tetragonal Pd12AuIn3 (P4/mmm), Ge atom occupying an In lattice site (Ge_In) (site 2 of 2), substitution level 1/6
functional: r²SCAN
lattice parameter along the a axis: 4.021 Å
c: 15.56 Å
average distance from the dopant site to its 12 nearest neighbors: 2.763 Å
ΔV/V (per-atom volumes): -0.856 %